Calculated properties

Formula, Symmetry, System, Method, Result
Ti5AgAl4, "P4/mmm, No. 123", -, PET-MAD-S 1.6 (machine-learned potential), shear modulus (Hill average) 62.87 GPa; Young's modulus (Hill average) 158.6 GPa; elastic constant C11 198.1 GPa; elastic constant C12 48.54 GPa; elastic constant C13 89.32 GPa; elastic constant C33 148.8 GPa
PdNi2AgSn2, "Cmmm, No. 65", "+2.4% biaxial strain in the (100) plane, other dimensions held", HSE06 hybrid DFT, calculated band gap 0.0 eV
K2PdO3, C2/m, -, HSE06 hybrid DFT, calculated smallest direct gap 2.269 eV
CsRb2NbSe3Te, "Cm, No. 8", +2% uniaxial strain along [010], HSE06 hybrid DFT, calculated band gap 2.6 eV
Sb3Se2, R-3m, -, DFT-LDA, lowest optical phonon at the zone centre (negative if imaginary) 49.09 cm⁻¹
InAl3P2As2, Amm2, +2.4% uniaxial strain along [100], WC, calculated band gap 1.2 eV
Zn3Mg3Se5Te, "P3m1, No. 156", -, r2SCAN meta-GGA, volume 26 Å³/atom
Zn2Y2Cu2As3P, "Cm, No. 8", -, HSE06 hybrid DFT, calculated smallest direct gap 0.535 eV
CdHg2Zn2Se5, I-4m2, -1% biaxial strain in the (001) plane, HSE06 hybrid DFT, calculated band gap 0.9 eV
Sn2PtSe6, "P-31m, No. 162", -0.75% biaxial strain in the (0001) plane, HSE06 hybrid DFT, calculated smallest direct gap 1.748 eV
Sc3As2S, "P-3m1, No. 164", +3.6% biaxial strain in the (0001) plane, r2SCAN meta-GGA, strain normal to the (0001) plane -2.534 %
TaIrCoNi, "I-4m2, No. 119", on the lattice of TaIrPtNi, r2SCAN meta-GGA, mean distance to the nearest neighbour 2.714 Å; mean distance from the Co site to its 12 nearest neighbours 2.726 Å
Nb3ZnPt4, "I4/mmm, No. 139", -, HSE06 hybrid DFT, bulk modulus 240 GPa
AgAuS, P21/m, -2% biaxial strain in the (100) plane, MN15-L, calculated band gap 0.3 eV
Mo6Mn4CoPd, I4/mmm, -, r2SCAN meta-GGA, density 9.851 g/cm³; mean distance to the nearest neighbour 2.570 Å; lattice constant a 4.000 Å; lattice constant c 20.25 Å; mean distance from the Mo site to its first shell of neighbours 2.702 Å
Zr4P2Se3S, "Pm, No. 6", -, rVV10, density of states within about 0.4 eV of the Fermi level 0.340 states/eV per atom; shear modulus (Hill average) 29.91 GPa; Young's modulus (Hill average) 75.10 GPa; highest zone-centre vibration of the computed cell 358.7 cm⁻¹; energy of mixing from Zr2PS2 and Zr2PSe2 in the R-3m structure 0.948 meV/atom; Poisson's ratio (Hill average) 0.255